| compound | case | theory | result |
|---|---|---|---|
| H-covered Si(111) with one adatom bound to each topmost Si | etch step (*Si)SiH2F + H2O(g) → *SiH + SiH2F(OH)(g) (H2O breaking the last Si-Si back bond), 1.15 nm² cell | r2SCAN+rVV10 | Si-O distance at the transition state (a bond that the reaction forms) 1.79 Å; Si-H distance at the transition state (a bond that the reaction forms) 2.04 Å; O-H distance at the transition state (a bond that the reaction breaks) 1.08 Å; Si-Si distance at the transition state (a bond that the reaction breaks) 2.96 Å; lower bound on the transition state's imaginary frequency 453 cm-1 |
| α-cristobalite SiO₂(101) with 4.9 ≡Si-OH per nm² (one OH per surface Si bearing it) | etch step (*O)3SiH + H2O(g) → (*O)2SiH(OH) + *OH (H2O breaking the Si-O back bond), 1.63 nm² cell | r2SCAN+rVV10 | Si-O distance at the transition state (a bond that the reaction forms) 1.84 Å; O-H distance at the transition state (a bond that the reaction forms) 1.11 Å; O-H distance at the transition state (a bond that the reaction breaks) 1.33 Å; Si-O distance at the transition state (a bond that the reaction breaks) 1.86 Å; lower bound on the transition state's imaginary frequency 683 cm-1 |